Calculated properties

Crystal	Symmetry	System	Theory	Remark	Result
initially bare Si0.5Ge0.5(100), with buckled dimers (p(2×2)), after adsorbing 0.8 HCl per nm²	-	A = 1.23 nm² per surface cell	RPBE//r²SCAN+rVV10	one random arrangement of the alloy; r2SCAN+rVV10 missed its lab check on level shifts	shift of the vacuum level from the unmodified surface, relative to the potential deep in the slab 0.12 eV
D513 Cu2Al3(11-20) with one adsorbed N atom per cell	-	142 Å² surface cell	LAK + Boltzmann transport	the same calculation in r2SCAN missed its lab check on pure metals; a wider cell would probably scatter more	diffuse scattering fraction 1 - p (0 for specular scattering) 0.613; resistivity increase due to surface scattering times film thickness, per surface, for thick films, averaged over the direction of current flow 17.43 μΩ cm nm; Δρ·d per surface, thick-film limit, I ∥ [0001] 21.45 μΩ cm nm; Δρ·d per surface, thick-film limit, I ∥ [1-100] 13.36 μΩ cm nm; σd (diffuse scattering, per defect) 41.1 Å²; Δ(ρt) relative to the clean surface, per defect per nm² 11.69 μΩ cm nm
single Pt atom on freestanding pristine monolayer 1T-PtS2	-	at its adsorption site	r²SCAN+rVV10	-	net Bader charge of Pt 0.08 e; Hirshfeld magnetic moment of Pt 0.00 Bohr magnetons; M_tot 0 Bohr magnetons; minimum Pt–S distance 2.15 Å; shortest Pt-Pt distance 2.55 Å
gas-phase dissociation GeCl3(dmae)⁺ (rearranged) → GeCl2(dmae) + Cl⁺	-	dmae: 2-dimethylaminoethoxo	ωB97M-V//ωB97X-D3(BJ)	not checked against measurements	dissociation energy at 0 K 8.76 eV
5-layer stack of MoS2 in AbA CaC AbA CaC AcA stacking	-	stacking order: bottom → top, anions: uppercase	r²SCAN+rVV10	-	in-plane lattice parameter a constrained to the monolayer value 3.171 Å
gas-phase reaction ZnCl(acac) → ZnCl + acac	-	acac: acetylacetonato	ωB97M(2)//PBE0-D3(BJ)	not checked against measurements	ΔH_diss(298 K) of the bond 410.0 kJ mol⁻¹
gas-phase ion-pair formation e⁻ + 4-CF3C6H4NH2 → C7H6F2N⁺ (SMILES Nc1ccc([C](F)F)cc1) + F⁻ + e⁻	-	parent molecule: 4-(trifluoromethyl)aniline	ωB97M-V//ωB97X-D3(BJ)	not checked against measurements	thermodynamic threshold (T = 0 K) 7.76 eV
gas-phase reaction ScMe3 + H2O → ScMe2(OH) + CH4	-	-	CCSD(T)//PBE0-D3(BJ)	not checked against measurements; the reactants first form a complex; the barrier from the reactants' complex may be much higher	one-step activation enthalpy at 298 K relative to the separated reactants -97.8 kJ mol⁻¹
wurtzite BeO	P63mc	substitutional As impurity at the O site	DFT (r2SCAN)	-	nearest-neighbour As–O distance, charge state +5 1.77 Å; As displacement from the ideal lattice site, charge state +5 1.24 Å; nearest-neighbour As–O distance, charge state +3 1.90 Å; As displacement from the ideal lattice site, charge state +3 0.41 Å; nearest-neighbour As–Be distance, charge state +2 2.17 Å; As displacement from the ideal lattice site, charge state +2 0.19 Å
reaction Al(C2H5)2(Cp)* → Al(C2H5)2* + (Cp)* on Al-terminated RuAl(100)	-	-	harmonic transition-state theory on r²SCAN+rVV10//rev-vdW-DF2	the same calculation in rev-vdW-DF2 missed its lab check on barriers	lg(k_fwd/s⁻¹) at 200 °C 9.4; lg(k_fwd/s⁻¹) at 300 °C 10.1; lg(k_fwd/s⁻¹) at 400 °C 10.6; 300 °C reverse rate constant per site at unit coverages, log10(k/s⁻¹) 9.9; log10 of the reaction probability per incident gas molecule at 300 °C 0.0
hexagonal SiC	P63mc	4H polytype, pure shear stress on the (10-11) plane in the [-12-10] direction	DFT (r2SCAN)	-	shortest Si–C bond length at peak stress among bonds present in the unstrained crystal 1.8 Å; longest Si-C distance at maximum stress among pairs that are neighbours in the undeformed lattice 2.04 Å
the reaction Mo(N(CH3)2)4(NH)* → Mo(N(CH3)2)4* + NH* on Mo/N-terminated β-Mo2N(001)	-	-	RPBE//rev-vdW-DF2	-	transition-state energy relative to the adsorbed reactant 1.27 eV
a free-standing (101) film of 8 cation layers cut from polar orthorhombic (Pca21) HfO2	-	polar axis c, in-plane lattice relaxed, with areas as cut, bare, faces named by its polarization as cut	HSE06 on r²SCAN+rVV10 geometries	not checked against measurements; the film left that phase as it relaxed, and what it became depends on the search; the k-mesh can miss a band edge	IP of the P+ surface 7.86 eV; IP (P⁻ surface) 7.87 eV; electron affinity of the positive polar surface 2.10 eV; electron affinity χ of the negatively poled surface 2.11 eV; computed E_gap (counting any surface states) 5.8 eV
breaking of the Si-O bond in a cluster model of SiO2, Si(OH)3-OSiH3, on reaction with F⁻ in the aqueous phase	-	no further explicit waters, etchant at 1 mol/L, associative path	B3LYP-D4/C-PCM	this method missed its lab check; with so few waters the separated reactants lie too high, so the etchant seems too reactive	free-energy increase ΔG at 25 °C between the two states identified by ωB97M-V as setting the barrier 39.3 kJ mol⁻¹
a-GaF3	-	reaction Ga(hfac)2* + F* → Ga vacancy + GaF(hfac)2(g) at a top Ga atom (originally bonded to 5 F), A = 1.39 nm² per surface cell	RPBE//r²SCAN+rVV10	not checked against measurements; crowded by its periodic images; one site of one small amorphous model	E_des(etch product) -0.21 eV
triclinic HfZrO4	P-1	substitutional Pb impurity at the Hf site, ordered alloy	DFT (r2SCAN)	-	nearest-neighbour Pb–O distance, charge state 0 2.11 Å; Pb displacement from the ideal lattice site, charge state 0 0.05 Å; nearest-neighbour Pb–O distance, charge state -2 2.24 Å; Pb displacement from the ideal lattice site, charge state -2 0.12 Å
gas-phase reaction Al(Me-amd)Cl2 → AlCl2 + Me-amd	-	Me-amd: N,N'-dimethylacetamidinate	a collision-limit estimate on ωB97M(2)//PBE0-D3(BJ) with Lindemann falloff	not checked against measurements	upper-limit log10 k (k in s⁻¹) at 300 °C with 100 Pa of N2 as bath gas -27.6
orthorhombic ZrSi2	Cmcm	slip on (001) with slip vector [100], glide-plane interlayer distance 1.83 Å, c the shortest and b the longest cell axis	PBEsol on r²SCAN geometries	not checked against measurements	γus (normal relaxation only) 2057 mJ/m²
SiGe (F-43m) at a substitutional N doping level of 7.3×10²⁰ cm⁻³ (Ge-site dopant fraction x = 3.12%)	-	alloy with chemical order, periodic uncharged dopants, r2SCAN-optimized lattice of the undoped material, site-symmetry group 3m, spin-orbit effects ignored	TASK on r²SCAN geometries	not checked against measurements	ΔE_VBM (doped minus undoped, host cores aligned) -0.057 eV; spectral weight retained by the valence band edge 88 %; percentage contribution of nitrogen to the valence band maximum (VBM) 1.5 %; valence-band-edge spin splitting ΔEv (minority − majority) -0.022 eV
elementary step SiCl2CH3* → CH3* + SiCl2* on Si-terminated PtSi(011) (b < a < c setting)	-	-	harmonic transition-state theory on optB88-vdW//rev-vdW-DF2	the same calculation in rev-vdW-DF2 missed its lab check on barriers	lg(k_fwd/s⁻¹) at 200 °C -2.7; lg(k_fwd/s⁻¹) at 300 °C -0.1; lg(k_fwd/s⁻¹) at 400 °C 1.8; 300 °C reverse rate constant per site at unit coverages, log10(k/s⁻¹) -2.0
interstitial H in amorphous In-Ga oxide (In:Ga = 1:5)	-	180-atom sample no. 1	HSE06 (relaxed in HSE06) + transition-state theory with r²SCAN prefactors	a learned potential made the glass; the activation energy is too high, to judge by measurements	Arrhenius Ea of defect diffusivity D, charge +1, 100–400 °C 1.42 eV; log10 of the Arrhenius prefactor of the diffusivity in cm²/s for charge +1 between 100 and 400 °C -1.3
the gas-phase dissociative ionization e⁻ + ZnCl(OEt) → ZnCl⁺ + OEt + 2 e⁻	-	-	CCSD(T)//ωB97X-D3(BJ)	not checked against measurements; a structure keeps a stray imaginary mode	thermodynamic threshold (T = 0 K) 12.61 eV
nitrided 4H-SiC/SiO2 stack with (0001) and (000-1) interfaces	-	O atom (bonded to 2 Si at 1.61 to 1.62 Å with an angle of 144°; 4.7 Å from the defect's centre; 3.2 Å into the amorphous SiO2 from the interface at the Si face (0001) of 4H-SiC) at an O vacancy (charge 0; 5.4 Å into the amorphous SiO2 from the interface at the Si face (0001) of 4H-SiC) in a stack	HSE06 ΔSCF	atoms' shifts narrowly missed their lab check; one small model of the interface	O 1s core-level shift relative to the same atom in the defect-free structure -0.01 eV
In-Ga-O in the amorphous phase (In:Ga at. ratio 3:1)	-	O atom (bonded to 3 In at 2.04 to 2.13 Å), pristine, quenched model 3	DFT (r2SCAN)	such values missed their lab check; a learned potential made the glass	¹⁷O quadrupolar coupling constant C_Q 5.73 MHz; ηQ 0.39
cubic Rh	Fm-3m	sheared along [11-2] on the (111) plane with hydrostatic pressure held at 8 GPa, remaining stresses relaxed, stress and strain referenced to the hydrostatically compressed crystal	DFT (r2SCAN)	-	bond length d of the most stretched Rh–Rh pair at a shear strain of 0% 2.663 Å; bond length d of the most stretched Rh–Rh pair at a shear strain of 1.4% 2.680 Å; bond length d of the most stretched Rh–Rh pair at a shear strain of 3.5% 2.706 Å; bond length d of the most stretched Rh–Rh pair at a shear strain of 7% 2.753 Å; bond length d of the most stretched Rh–Rh pair at a shear strain of 10.5% 2.804 Å; bond length d of the most stretched Rh–Rh pair at a shear strain of 12.2% 2.832 Å
aqueous conversion of [WOF3(H2O)2] (distorted octahedral, doublet) to [WOF3(H2O)] (square pyramidal, doublet)	-	balanced with H2O(l)	PBE0-D3(BJ)/SMD//B3LYP-D4 with no outer waters	not checked against measurements	standard ΔG at 25 °C 12.9 kJ mol⁻¹
IrAl (CsCl prototype), Σ3 (111)[1-10] symmetric tilt grain boundary, Si on Al site	-	substitutional at the most open Al site, one solute per 0.62 nm²	DFT (r2SCAN)	not checked against measurements	ΔE_seg from a substitutional site in bulk IrAl (negative = attractive) -0.29 eV
a-InGaZnO4 (cooling rate 270 K/ps)	-	Zn atom (bonded to 3 O; to 4 O without the defect; 2.72 Å from the defect) at interstitial H (charge -1; as a hydroxyl; nearest metals Ga at 2.4 Å, In at 2.5 Å, Zn at 2.6 Å, In at 2.7 Å and Zn at 2.7 Å)	HSE06 on r²SCAN geometries	such values missed their lab check; a learned potential made the glass; it may ionize in a larger cell; metals trap two of the electrons, and in HSE06 such forms are almost never as stable as charge +1; includes a lasting rearrangement of the glass	⁶⁷Zn quadrupole coupling C_Q (eQV_zz/h) -18.8 MHz
elementary step *HF → *F + *H on the Al-terminated (110) surface of Al3Ti	-	-	rev-vdW-DF2	-	F–H distance in the transition state, breaking bond 1.11 Å; TS imaginary mode frequency with a frozen slab (absolute value) 530 1/cm; net Bader charge of the adsorbate at the transition state -0.53 e; ZPE(TS) − ZPE(reactant state) -0.10 eV
an isolated pair of neutral H and Ru atoms	-	lowest electronic state found	scalar-relativistic r²SCAN	-	highest occupied orbital eigenvalue εH at 1.2 Å -4.56 eV; highest occupied orbital eigenvalue εH at 1.3 Å -4.54 eV
pristine copper (111) substrate	-	O atom (bonded to H and C; donating an H bond to O) of intact adsorbed acetylacetone (enol), adsorbed at a surface density of 1.14 × 10¹⁴ per cm²	RPBE ΔSCF on r²SCAN+rVV10 geometries	its lab check passed, but had no case like this	O 1s core-electron binding energy (CEBE) from EF on a scale anchored to one measured line 532.85 eV
amorphous In-Ga-Zn oxide (In:Ga:Zn = 1:1:2)	-	Ga atom (neighbours O at 1.81, 1.86 and 1.87 Å; nearest metal Ga at 2.88 Å; 1.53 Å from the defect) with the most spin in its sphere at an O vacancy (charge +1; the missing O was bonded to 2 Ga and 1 Zn; nearest metals Ga at 1.5 Å, Ga at 1.8 Å, Zn at 2.0 Å, In at 3.2 Å and Zn at 3.2 Å)	LAK on r²SCAN geometries	a learned potential made the glass; the structure isn't a minimum in HSE06; this form is never the stable one in HSE06	atomic s spin population ρs in the PAW sphere 0.064 electrons; p-orbital spin population in the atom's PAW sphere 0.102 electrons; d contribution to the atomic spin moment inside the PAW sphere 0.009 electrons